formula  system  theory  remark  result
nitrided SiO2 on 4H-SiC(11-20)  interstitial H (charge -1; 3.5 Å into the amorphous SiO2 from the interface; nearest its centre are H at 0.0 Å, Si at 1.5 Å and O at 2.2 Å) in a stack  PBEsol on HSE06 geometries  atoms' shifts narrowly missed their lab check; one small model of the interface  defect-induced initial-state Si 2p core-level shift for one atom 1.5 Å from the defect center -1.94 eV; defect-induced initial-state O 1s core-level shift for one atom 2.2 Å from the defect center -2.11 eV; defect-induced initial-state O 1s core-level shift for one atom 2.3 Å from the defect center -2.03 eV; defect-induced initial-state O 1s core-level shift for one atom 2.4 Å from the defect center -1.68 eV; defect-induced initial-state O 1s core-level shift for one atom 3.1 Å from the defect center -0.64 eV; defect-induced initial-state Si 2p core-level shift for one atom 3.1 Å from the defect center -1.24 eV
HfO2/SiO2 gate stack on Si0.75Ge0.25(001) biaxially strained to Si  interstitial H (charge -1; 1.3 Å into the amorphous SiO2 from the Si0.75Ge0.25/SiO2 interface at the channel's lower face; nearest its centre are H at 0.0 Å, Si at 1.5 Å and H at 2.3 Å) in a stack  PBEsol on HSE06 geometries  atoms' shifts narrowly missed their lab check; one small model of the interface; the alloy is an ordered stand-in  defect-induced Si 2p core-level binding energy shift (initial-state approximation, single atom at 3.2 Å from the defect centre, lower-valued of 2 groups there) -0.30 eV; defect-induced Si 2p BE shift without final-state effects (one atom 3.2 Å from the defect center, higher signed value of the 2 site types there) -0.11 eV; defect-induced initial-state Si 2p core-level shift for one atom 3.4 Å from the defect center -0.19 eV; defect-induced initial-state O 1s core-level shift for one atom 3.5 Å from the defect center -0.08 eV; defect-induced initial-state O 1s core-level shift for one atom 3.6 Å from the defect center -0.07 eV; defect-induced initial-state O 1s core-level shift for one atom 3.7 Å from the defect center -0.13 eV